At the r²SCAN level, Sc<sub>9</sub>ZrAl<sub>2</sub> [No. 123] shows a states at the Fermi level of 0.94 per eV per atom. At the r²SCAN level, Pd6AgAu5 [Cmmm] shows a states at the Fermi level of 0.58 per eV per atom. According to r²SCAN, Sr<sub>2</sub>AgGe<sub>2</sub> [No. 12] has a states at the Fermi level of 0.41 per eV per atom. According to r2SCAN+U, Tl<sub>2</sub>Pu<sub>2</sub>Br<sub>7</sub> [No. 65] has a states at the Fermi level of 0.77 per eV per atom. According to r²SCAN, Sc<sub>4</sub>Rh<sub>3</sub>Pd [No. 123] has a states at the Fermi level of 0.40 per eV per atom. According to r²SCAN, TiCoRuSi [No. 216] has a states at the Fermi level of 0.32 per eV per atom. At the r²SCAN level, Sc<sub>5</sub>CS<sub>4</sub> [No. 87] shows a states at the Fermi level of 0.44 per eV per atom. At the r2SCAN+rVV10 level, In7Bi3 [Cmmm] shows a states at the Fermi level of 0.46 per eV per atom. At the r²SCAN level, Ga [No. 12] shows a states at the Fermi level of 0.33 per eV per atom. At the r2SCAN+rVV10 level, Ba<sub>2</sub>AuP<sub>3</sub> [No. 69] shows a states at the Fermi level of 0.33 per eV per atom. At the r²SCAN level, ordered Hf<sub>0.25</sub>Ti<sub>0.75</sub>Zn<sub>2</sub> [No. 156] shows a states at the Fermi level of 0.47 per eV per atom. According to r²SCAN, V6WAl2 [P-31m] has a states at the Fermi level of 1.07 per eV per atom.